First-principles data

## Mg2AgAlSe4 (I-42m), biaxially strained by +2.4% in the (001) plane, cell otherwise fixed
PET-OMAD-S (machine-learned potential) results
energy difference ΔE with respect to the unstrained lattice: 9.470 meV per atom
average in-plane normal stress (+ tensile, − compressive): 2.385 GPa

## ordered In0.25Ga0.5Al0.25As (Pmm2), +1.6% biaxial strain parallel to (100)
GGA-PBEsol results
energy difference ΔE with respect to the unstrained lattice: 5.203 meV per atom
average in-plane normal stress (+ tensile, − compressive): 2.136 GPa

## ordered Mg0.4Zn0.6S0.6Te0.4 (R3m), ε_[1-100] = +1%, uniaxial
GGA-PBEsol results
energy difference ΔE with respect to the unstrained lattice: 0.482 meV per atom
stress along the uniaxial loading direction (positive for tension): 0.647 GPa

## 10H-carborundum (P3m1), uniaxial [0001] strain of +1%, laterally clamped
SevenNet-l3i5 (machine-learned potential) results
energy difference ΔE with respect to the unstrained lattice: 1.458 meV per atom
stress along the uniaxial loading direction (positive for tension): 4.413 GPa

## rock-salt strontia, -1.6% biaxial strain parallel to (001)
LDA results
energy difference ΔE with respect to the unstrained lattice: 6.935 meV per atom
average in-plane normal stress (+ tensile, − compressive): -4.224 GPa

## GaAl2PAs2 (I-4m2), biaxially strained by +3.6% in the (001) plane, cell otherwise fixed
r²SCAN results
energy difference ΔE with respect to the unstrained lattice: 29.92 meV per atom
average in-plane normal stress (+ tensile, − compressive): 5.657 GPa

## Cd3SnSe4 (I-42m), ε_[100] = -1%, uniaxial
r²SCAN+D3(BJ) results
energy difference ΔE with respect to the unstrained lattice: 0.139 meV per atom
stress along the uniaxial loading direction (positive for tension): -0.141 GPa

## digallium triselenide (I41md), +2.4% biaxial strain parallel to (001)
GGA-PBEsol results
energy difference ΔE with respect to the unstrained lattice: 6.740 meV per atom
average in-plane normal stress (+ tensile, − compressive): 1.560 GPa